Calculated properties

r2SCAN meta-GGA gives alpha-MgPd3 (space group I4/mmm) a formation energy from the elements of -0.47 eV atom⁻¹.